DFT results

Compound; Symmetry; System; Method; Remark; Result; experiment
Li5AlO4(010) surface; Pmmn; 12.8 Å film; DFT (PBEsol); -; EA 1.61 eV; -
Al2SbAs; P-4m2; -; PBE+D3(BJ); doubtful: it includes the strain energy of another functional's geometry; ΔH_f -0.22 eV per atom; -
TiTaAlC; P-3m1; neutral C vacancy (next to 6 Ti), 32-atom cell; DFT (PBEsol); -; density of states N(E) averaged over approximately E_F ± 0.4 eV 0.418 states/eV per atom; -
PtNiGe2(010) surface; P21/m; 5.4 Å film; DFT (PBE); doubtful: it includes the strain energy of another functional's geometry; E_surf 1.27 J/m2; -
CoCu; R-3m; (11-20) surface, 4.9 Å film; DFT (PBEsol); -; E_surf 2.33 J/m2; -
Bi2Sb4Te5Se4; -; sheet; DFT (PBEsol); doubtful; EA 4.73 eV; -
beta-Si3N4; P63/m; (0001) surface, 5.8 Å film; rVV10; -; EA 4.04 eV; Si3N4 (amorphous): electron affinity 2.1 eV
Sc2SeTe2; R-3m; sheet, 2 layers; rev-vdW-DF2; -; calculated band gap E_g 0.15 eV; -
FeCo2Ni; P4/mmm; -; DFT (PBEsol); -; "lattice parameter a 3.473 Å; unit cell dimension c 3.504 Å"; -
ZrTiSi4; P21/m; (010) surface, 3.6 Å film; optB88-vdW; -; calculated band gap E_g 0.00 eV; -
MnP-type PtGe; Pnma; (100) surface, 11.7 Å film; DFT (PBE); -; calculated band gap E_g 0.00 eV; bulk PtGe (B31, Pnma): band gap 0 eV (a metal, no gap)
VMoSTe3; P3m1; -; DFT-LDA; -; "density of states N(E) averaged over approximately E_F ± 0.4 eV 0.452 states/eV per atom; spin polarization ratio near the Fermi energy -13.65 %; maximum spin magnetic moment on a single atom 0.748 μB"; -
HfTa3Se7O; Pmm2; -; r2SCAN meta-GGA; doubtful: it includes the strain energy of another functional's geometry; ΔH_f -1.06 eV per atom; -
orthorhombic GeSe; -; sheet, 1 layer; DFT-LDA; doubtful: it includes the strain energy of another functional's geometry; ΔH_f -0.09 eV per atom; -
Ga2BP3; Pm; In substituting for Ga (site 4 of 4), 1 in 8; PBE0@PBE; -; "calculated width of the largest electronic gap close to E_F 2.060 eV; calculated ε(lowest unoccupied) − ε(highest occupied) 2.060 eV"; -
rutile CrO2; P42/mnm; (100) surface, 6.6 Å film; DFT-LDA; -; magnetic moment per atom 0.67 Bohr magnetons per atom; -
diamond cubic Si(111) surface; Fd-3m; 18.9 Å film, hydrogen-capped; HSE06 hybrid DFT; -; EA 3.63 eV; -
Ga3SbAs2; P3m1; (11-20) surface, 10.4 Å film; DFT-LDA; doubtful: it includes the strain energy of another functional's geometry; E_surf 0.67 J/m2; -
InGa5P3SbAs2; Pm; -; MS2; -; directionally averaged hole effective mass (harmonic mean) 0.167 m_0; -
Ba2ZrSnO6; I4/m; neutral Zr-on-Ba antisite, 30-atom cell, from the pure elements; MACE-MPA-0 (machine-learned potential); -; defect formation energy 1.76 eV; -
CaZn3O4; Amm2; -; GLLB-SC; -; calculated band gap E_g 3.15 eV; -
CuBiOTe; P4/nmm; N incorporated on the O sublattice, 25% N; r2SCAN meta-GGA; -; density of states N(E) averaged over approximately E_F ± 0.4 eV 0.216 states/eV per atom; -
Ge2BiSb3Te4Se4; Cm; -; DFT (PBEsol); -; mean atomic volume 29.1 Å3/atom; -
HfS3; P21/m; -; GLLB-SC; -; electron effective mass m* 0.66 m_0; -